{"compound": "free-standing wurtzite (P6_3mc) GaN(101̄0) slab with 6 cation layers", "system": "2×1 cell, with 2 HF taken up on each face per 33 Å² cell", "method": "r2SCAN+rVV10", "remark": "not checked against measurements", "in-plane surface stress τ in the direction of the 6.37 Å cell vector (positive in tension) [N/m]": -0.42, "surface stress component perpendicular to the 6.37 Å axis (positive in tension) [N/m]": 0.03, "magnitude of the shear component of the surface stress along the 6.37 Å axis [N/m]": 0.00}